Calculated properties

DFT-r2SCAN run on La3NTeSe in P21/m, (010) surface, 6.3 Å film finished: surface energy per unit area = 0.85 J/m²
PET-OMAD-S (machine-learned potential) run on Hf6Zn5CoN2 (hafnium zinc cobalt nitride) in Cm, dopants close together finished: pair interaction energy (negative = attractive) = 0.226 eV
WC run on BaSrCu2S2F2 in P4mm, V_Cu× defect, 32-atom cell, chemical potentials of the pure elements (remark: doubtful: it includes the strain energy of another functional's geometry) finished: defect formation energy = 0.56 eV
DFT-PBEsol run on Ag2ZnSiO4 in Pc, Rh substituting for Zn, 1 in 4 finished: net spin magnetisation per cell = 2.926 Bohr magnetons
DFT-r2SCAN run on Ir-Co-Ni compound IrCo7Ni2 in C2/m, (100) slab, 18.7 Å slab finished: electronic density of states near the Fermi level (within about 0.2 eV) = 1.015 states/eV per atom, spin polarization ratio near the Fermi energy = -63.76 %, max. atomic spin moment m_s = 2.038 Bohr magnetons
DFT-HSE06 run on (11-20) ordered In0.75Ga0.25Te surface in R-3m, 4.3 Å slab finished: computed minimum vertical band gap = 1.069 eV
HSE06+D3(BJ) run on NbSn2Te3SSe2 in Cm finished: electronic density of states near the Fermi level (within about 0.4 eV) = 0.207 states/eV per atom
DFT-PBEsol run on (010) Cu2CdSiS3Se surface in Cm, 7.7 Å slab finished: electron affinity = 4.07 eV
PET-OMat-S (machine-learned potential) run on V-Mn-Mo compound V4Mn3Mo in Im-3m finished: V/N = 12.6 Å³/atom
SG4 run on Ca-Mg-Ag compound Ca4MgAg3 in P4/mmm, O_i× defect, 32 atoms/cell finished: electronic density of states near the Fermi level (within about 0.4 eV) = 0.687 states/eV per atom
DFT-r2SCAN run on Hf-Ni-Zn compound HfNi3Zn2 in P-3m1, (10-10) slab, 10.8 Å slab finished: electronic density of states near the Fermi level (within about 0.2 eV) = 0.577 states/eV per atom
DFT-PBEsol run on WMo5N6 (tungsten molybdenum nitride) in R32, V_Mo× defect (site 1 of 3), 48-atom cell, chemical potentials of the pure elements finished: defect formation energy = -0.82 eV